First-principles data

InGaZnO₄ (amorphous), Zn atom (bonded to 5 O at 1.97 to 2.20 Å), pristine, quenched model 3; HSE06 on r2SCAN geometries (remark: such values missed their lab check; a learned potential made the glass; the sign means little, as η is near 1); C_Q(⁶⁷Zn): 10.5 MHz
H in place of O at the 180° domain wall on (100) in polar orthorhombic (Pca21) HfO2, with the tetragonal pattern reversed and the polar layers in register, charge +1, defect at (0.25, 0.75, 0.25) of the non-polar parent's cell, 3-fold O site, one defect per 51 Å² of wall, wall moving with oxygen crossing the cation plane; LDA on r2SCAN+rVV10 geometries (remark: not checked against measurements); barrier to domain-wall motion in the defect-free reference, same wall area: 0.124 eV